Crystal, Symmetry, Method, Remark, Lowest q = 0 optical phonon frequency ν_opt (minus sign if imaginary) [cm-1]
Ag₄FH₃, #139, SevenNet-0 (machine-learned potential), doubtful: it relaxed to a cell whose proportions differ from the given one's by over 8%, -717.4